DFT results

At the MACE-MPA-0 (machine-learned potential) level, In5N2PSb2 [No. 44] shows a transverse wave speed c_T in a polycrystalline solid of 1.838 km/s and an elastic Debye temperature θ_D of 211.8 K.
At the PET-OMat-S (machine-learned potential) level, MgZn2C3N6 [C2/m] shows a transverse wave speed c_T in a polycrystalline solid of 2.958 km/s and an elastic Debye temperature θ_D of 444.8 K.
At the SevenNet-0 (machine-learned potential) level, Ni3Cu2Pt [No. 12] shows a transverse wave speed c_T in a polycrystalline solid of 2.039 km/s and an elastic Debye temperature θ_D of 299.6 K.
According to PET-OMAD-S (machine-learned potential), Co2AlSi3 [No. 224] has a transverse wave speed c_T in a polycrystalline solid of 4.054 km/s and an elastic Debye temperature θ_D of 573.6 K.
At the DFT-PBEsol level, ZnPb3S4 [C2/m] shows a transverse wave speed c_T in a polycrystalline solid of 1.560 km/s and an elastic Debye temperature θ_D of 181.8 K.
At the DFT-PBEsol level, HgGaAlTe3Se [No. 1] shows a transverse wave speed c_T in a polycrystalline solid of 1.726 km/s and an elastic Debye temperature θ_D of 184.1 K.
At the DFT-r2SCAN level, VMo [No. 65] shows a transverse wave speed c_T in a polycrystalline solid of 2.909 km/s and an elastic Debye temperature θ_D of 400.4 K.
At the SevenNet-0 (machine-learned potential) level, Cd2Hg3SSeTe3 [Cm] shows a transverse wave speed c_T in a polycrystalline solid of 1.179 km/s and an elastic Debye temperature θ_D of 123.2 K.
At the DFT-PBEsol level, CsKAuSb [No. 11] shows a transverse wave speed c_T in a polycrystalline solid of 1.172 km/s and an elastic Debye temperature θ_D of 117.9 K.
At the DFT-PBEsol level, Sr2MgPbTe4 [No. 10] shows a transverse wave speed c_T in a polycrystalline solid of 1.965 km/s and an elastic Debye temperature θ_D of 203.0 K.
According to PET-OMat-S (machine-learned potential), Mn8C3N [No. 12] has a transverse wave speed c_T in a polycrystalline solid of 3.692 km/s and an elastic Debye temperature θ_D of 570.6 K.
According to PET-OMat-S (machine-learned potential), Cs3RbNi2O4 [Amm2] has a transverse wave speed c_T in a polycrystalline solid of 1.458 km/s and an elastic Debye temperature θ_D of 163.6 K.
At the DFT-HSE06 level, MgCuPdAu [No. 47] shows a transverse wave speed c_T in a polycrystalline solid of 2.228 km/s and an elastic Debye temperature θ_D of 299.9 K.
According to MACE-MPA-0 (machine-learned potential), MgCd3SeS3 [No. 160] has a transverse wave speed c_T in a polycrystalline solid of 1.867 km/s and an elastic Debye temperature θ_D of 210.1 K.
According to DFT-PBEsol, InAl6Sb7 [R3m] has a transverse wave speed c_T in a polycrystalline solid of 2.483 km/s and an elastic Debye temperature θ_D of 265.2 K.
According to rev-vdW-DF2, PbGe2Te3 [No. 8] has a transverse wave speed c_T in a polycrystalline solid of 1.669 km/s and an elastic Debye temperature θ_D of 174.1 K.